Calculations on Co4In4Sn2BiSb in Pm with DFT (PBEsol) yield a density of states within about 0.4 eV of the Fermi level of 0.747 states/eV per atom, a shear modulus (Hill average) of 37.13 GPa, a Young's modulus (Hill average) of 98.97 GPa, a highest zone-centre vibration of the computed cell of 207.1 cm⁻¹, an energy of mixing from Co2In2SnSb and Co2In2SnBi in the R3m structure of 0.237 meV/atom and a Poisson's ratio (Hill average) of 0.333.
Calculations on SrNiSi (strontium nickel silicide) in P2_13, No. 198 with r2SCAN meta-GGA yield a density of states within about 0.4 eV of the Fermi level of 0.299 states/eV per atom.